DFT results

Formula; Symmetry; Theory; Direction-averaged hole mass [mₑ]; experiment
In2Te3; Cc; r2SCAN+rVV10, averaged at 300 K; 0.46; In2Te3 (α, F-43m): hole mass 1.23 m_e (334 K, Hall effect)
AlGeTe; R-3m; r2SCAN, averaged at 300 K; 0.31; -